r2SCAN+rVV10 gives CrIrTe [No. 63] a G of 40.4 GPa, a Young's modulus of elasticity of 95.9 GPa, a Poisson coefficient of 0.19, a density of 10 g/cm^3, a bulk modulus B of 39.1 GPa and a universal anisotropic index of 3.4.

r2SCAN+U predicts that Cs3MnF5 [No. 140] has an energy above hull (E_hull) of 63 meV atom⁻¹ and a density of 4.44 g/cm^3.

r²SCAN gives FeNi2PtN [No. 123] a Drude plasma energy ħΩ_p of 3.92 eV, an RMS Fermi velocity of 3.57 ×10⁵ m/s, a product of electrical resistivity ρ and carrier mean free path λ of 12.6 ×10⁻¹⁶ Ω m², a minimum plasma frequency of 3.53 eV, a largest principal plasma frequency of 4.10 eV and a ρ × λ (best axis) of 11.9 ×10⁻¹⁶ Ω m².

r2SCAN+rVV10 gives Cs2AgCl5 [No. 107] a me* in the ab plane of 4.5 m_0.

r²SCAN predicts that BaMg9Ga3 [No. 12] has a reflectance at 450 nm of 76 %, a reflectance at 550 nm of 76 %, a reflectance at 633 nm of 76 % and a reflectance at 650 nm of 76 %.

r2SCAN+rVV10 predicts that K3USn2Se6 [No. 12] has a me*[010] of 5.5 m_0 and an electron mass parallel to the a-axis of 8.2 m_0.

r²SCAN gives TiIrPtZn [No. 216] an unscreened Drude ħω_p of 4.70 eV, a ħω of the lowest plasmon of 12.95 eV, a solar absorptivity of the opaque material of 46 %, a visible light transmittance of a 10 nm film of 26 % and an average interband contribution to Im(ε) in the 800–2500 nm range of 28.

r²SCAN predicts that K2IrTa3O12 [No. 166] has a nearest-neighbour Ir–O distance of 1.88 Å, a nearest-neighbour Ta–O distance of 1.96 Å and a nearest-neighbour K–O distance of 3.05 Å.

r2SCAN + spin-orbit coupling gives Bi7ScTi6O24 [No. 1] a spin-orbit-induced spin splitting in the valence band of 4 meV, a spin splitting ΔCB of 66 meV and a spin-splitting coefficient α for conduction electrons of 0.70 eV Å.

r2SCAN+rVV10 gives CrTaS4 [P2/m] a bulk modulus of 38 GPa.

r²SCAN predicts that Hf4PdAl [No. 97] has a ρλ product along the least favorable axis of 26.6 ×10⁻¹⁶ Ω m².

r²SCAN predicts that ScMn6Ga6 [No. 44] has a density of states at the Fermi level of 0.46 per eV per atom.

r²SCAN predicts that Ti2Pd2Sn [R-3m] has a real dielectric function ε1(633 nm) of 7.6 and an imaginary part of the relative permittivity at 633 nm of 25.

r²SCAN gives Ni4PdSe8 [No. 12] a density of states at the Fermi level of 0.51 per eV per atom.

r²SCAN gives NiRuPt2 [Pmmm] a ρλ product along the least favorable axis of 13.9 ×10⁻¹⁶ Ω m².

r2SCAN+U gives tokyoite (Ba2MnV2O8(OH)) an O 2p orbital occupancy per atom of 5.0, a band center ε_2p − E_VBM of occupied O states of -2.96 eV, a H 1s orbital occupancy per atom of 0.3 and a band center ε_1s − E_VBM of occupied H states of -7.09 eV.